Computed values

amorphous Ga-Zn mixed oxide with a molar Ga-to-Zn ratio of 1:1, O atom (neighbours Ga at 1.84 Å (which has 3 O), Ga at 1.86 Å (4 O), Zn at 2.14 Å (4 O); 1.97 Å from the defect) at an O vacancy (charge +1; the missing O was bonded to 2 Ga and 1 Zn; nearest metals Ga at 1.5 Å, Ga at 2.0 Å, Zn at 2.1 Å, Ga at 3.3 Å and Ga at 3.4 Å) / HSE06 on r2SCAN geometries (remark: a learned potential made the glass; this form is never the stable one in HSE06) / atomic s spin population ρs in the PAW sphere: 0.004 electrons / p spin population ρp inside the atom's PAW sphere: 0.054 electrons
MoOCl4/RuO2(110) adsorption system with a bare substrate, associative (non-dissociative) adsorption at 0.85 nm⁻² / rev-vdW-DF2 (remark: at best metastable, as a reacted form is lower in r2SCAN+rVV10) / shortest adsorbate–surface O–Ru distance: 2.02 angstrom
the reaction CHCCHCHCC* + O* → CCCHCHCC* + OH* on Mo(110) / optB88-vdW//rev-vdW-DF2 (remark: not checked against measurements) / ΔEr (each adsorbed species calculated separately): 1.19 eV
CoSi (cobalt monosilicide) in P2_13, freestanding [110]-oriented nanowire, 0.42 nm in diameter,, 8 atoms per unit cell, composition Co4Si4 / PBEsol on rescaled r2SCAN geometries (remark: this method missed its lab check on elements' work functions; partly reconstructed from the ideal cut) / workfunction ϕ: 4.51 eV